First-principles data

amorphous SiO2 with 4.1 OH per nm², etch step (*O)3SiF + CF4(g) → (*O)2SiF2 + *OCF3 (CF4 breaking the Si-O back bond), at the Si that starts bonded to F at 1.56, O at 1.61, O at 1.62 and O at 1.63 Å, whose 1.63 Å bond breaks, 1.45 nm² cell / r2SCAN+rVV10 (remark: this method missed its lab check on barriers; one patch of a glass that a learned potential made; one site of one small amorphous model; the surface is metastable, as it has a lower form) / energy barrier from the adsorbed reactants to the transition state: 3.00 eV / saddle-point energy relative to the separated-reactant asymptote: 2.39 eV / reverse activation energy: 4.13 eV / overall activation barrier ΔE‡ (largest uphill difference between any state and a subsequent one): 3.00 eV
hydrogen-passivated silicon (001) 2×1 surface at −3.0% strain parallel to the surface, reaction Ge2H6(g) + H* → GeH3* + GeH4(g) (exchange with a surface group; the two bonds swap partners) at a surface Si atom, 2.22 nm² cell / ωB97M-V//r2SCAN+rVV10 with a CCSD(T) cluster correction (remark: not checked against measurements; a lower path may exist) / activation barrier from the adsorbed state: 3.13 eV / ΔETS with reactants at infinite separation as reference: 2.71 eV / ΔE‡_rev (adsorbed products): 3.11 eV / overall reaction barrier, maximum energy rise from any state to a subsequent state, including product desorption: 3.13 eV